| formula | space group | system | theory | remark | result |
|---|---|---|---|---|---|
| lead zirconium oxide | Pbam | silicon on the lead site, 4g Wyckoff position, first shell of 4 oxygen atoms at an average distance of 2.50 Å, atoms exchanged with pure elemental reservoirs | rev-vdW-DF2 with HSE06 band edges | a lower state may be missing; not checked against measurements | defect formation energy with EF halfway between the VBM and CBM -1.87 eV; most stable charge state with the Fermi level at midgap 2 e |
| zircon (ZrSiO4) | - | rhodium on the zirconium site, each chemical potential set to the energy per atom of the pure element | r²SCAN with HSE06 band edges | not checked against measurements | defect formation energy with EF halfway between the VBM and CBM 10.98 eV; most stable charge state with the Fermi level at midgap -1 e |
| luzonite Ga0.75Al0.25As | P-43m | bismuth on the arsenic site, chemically ordered alloy, elemental reservoirs (Δμi = 0 for all species) | r²SCAN with HSE06 band edges | not checked against measurements | defect formation energy with EF halfway between the VBM and CBM 1.44 eV; most stable charge state with the Fermi level at midgap 0.00 e |
| ordered In0.25Al0.75P | P-43m | lithium on the aluminum site, chemically ordered alloy, elemental reservoirs (Δμi = 0 for all species) | DFT-HSE06 | not checked against measurements | defect formation energy with EF halfway between the VBM and CBM 1.98 eV; most stable charge state with the Fermi level at midgap -2 e; charge-state +4 formation energy (EF at the VB maximum) 2.15 eV; charge-state +2 formation energy (EF at the VB maximum) 2.52 eV; charge-state 0 formation energy (EF at the VB maximum) 3.12 eV; charge-state -1 formation energy (EF at the VB maximum) 3.56 eV |
| B3 aluminium phosphide | - | gadolinium on the aluminum site, each chemical potential set to the energy per atom of the pure element | rev-vdW-DF2 with HSE06 band edges | the guest's 4f shell is frozen; not checked against measurements | defect formation energy with EF halfway between the VBM and CBM 0.51 eV; most stable charge state with the Fermi level at midgap 0.00 e |
| Al7BN8 | Cm | interstitial Li, an ordered alloy, with the pure elements as reservoirs | r²SCAN with HSE06 band edges | a lower state may be missing; not checked against measurements | defect formation energy with EF halfway between the VBM and CBM 0.59 eV; most stable charge state with the Fermi level at midgap 1 e |
| ordered In0.25Al0.75As | P-43m | vanadium on the indium site, chemically ordered alloy, elemental reservoirs (Δμi = 0 for all species) | DFT-HSE06 | a hybrid suits this metal reservoir poorly; not checked against measurements | defect formation energy with EF halfway between the VBM and CBM 0.09 eV; most stable charge state with the Fermi level at midgap 0.00 e; charge-state 0 formation energy (EF at the VB maximum) 0.09 eV; charge-state -1 formation energy (EF at the VB maximum) 1.59 eV |
| CuAu-I Ga0.5Al0.5As | - | iridium on the gallium site, chemically ordered alloy, elemental reservoirs (Δμi = 0 for all species) | DFT-HSE06 | a hybrid suits this metal reservoir poorly; not checked against measurements | defect formation energy with EF halfway between the VBM and CBM 2.52 eV; most stable charge state with the Fermi level at midgap 0.00 e; charge-state +2 formation energy (EF at the VB maximum) 1.72 eV; charge-state +1 formation energy (EF at the VB maximum) 1.90 eV; charge-state 0 formation energy (EF at the VB maximum) 2.52 eV; charge-state -1 formation energy (EF at the VB maximum) 3.53 eV |
| sphalerite (zinc(II) sulfide) | - | fluorine on the sulfur site, each chemical potential set to the energy per atom of the pure element | rev-vdW-DF2 with HSE06 band edges | not checked against measurements | defect formation energy with EF halfway between the VBM and CBM -0.86 eV; most stable charge state with the Fermi level at midgap 1 e |
| MgAl2O4 spinel | Fd-3m | S on O's site, with the pure elements as reservoirs | r²SCAN with HSE06 band edges | not checked against measurements | defect formation energy with EF halfway between the VBM and CBM 5.37 eV; most stable charge state with the Fermi level at midgap 0.00 e |
| ordered Mg0.5Zn0.5O | Pmc2_1 | rhodium on the magnesium site, chemically ordered alloy, elemental reservoirs (Δμi = 0 for all species) | rev-vdW-DF2 with HSE06 band edges | not checked against measurements | defect formation energy with EF halfway between the VBM and CBM 6.51 eV; most stable charge state with the Fermi level at midgap 1 e |
| LiNbO3-type lithium tantalate | - | gallium on the lithium site, each chemical potential set to the energy per atom of the pure element | DFT-HSE06 | not checked against measurements | defect formation energy with EF halfway between the VBM and CBM 0.06 eV |